Compound & Case & Theory & Smallest-magnitude principal value of the ¹⁴N hyperfine tensor [MHz] & ¹⁴N HFC principal value A_ii (second largest in magnitude) [MHz] & A(¹⁴N) principal value (largest in magnitude) [MHz] & Core-polarization contribution to the ¹⁴N isotropic hyperfine coupling constant [MHz] \\
\hline
h-boron nitride & defect pair of a substitutional Si impurity at the B site and a substitutional Si impurity at the B site, at the measured lattice, charge +1, spin 1/2, about C1 symmetry, nucleus: N with 2 B at 1.43 Å and 1 Si at 1.69 Å, 1.69 Å from the atom with the most spin & HSE06 & 16.7 & 17.0 & 26.3 & -2.64 \\
m-hafnium(IV) oxide & defect pair of a substitutional Ta impurity at the Hf site and a N interstitial, charge -3, spin 1/2, about C1 symmetry, nucleus: N with 1 Ta at 2.10 Å, 3 Hf at 2.12 to 2.23 Å and 1 O at 2.38 Å, part of the defect, 2.1 Å from the atom with the most spin & HSE06 & 0.23 & -4.18 & -4.62 & 0.03 \\